reaction Ru(PhEt)(chd)* → Ru(PhEt)* + chd* on Ru(0001) precovered with 5.0 O per nm², 1.59 nm² cell, PhEt: ethylbenzene, chd: 1,3-cyclohexadiene; harmonic transition-state theory on RPBE//rev-vdW-DF2 (remark: DFT didn't follow the whole path; may be too fast, as any rise to the separated fragments isn't counted); log₁₀ of the reaction probability per gas-surface collision at 300 °C, without blocking by the layer -46.9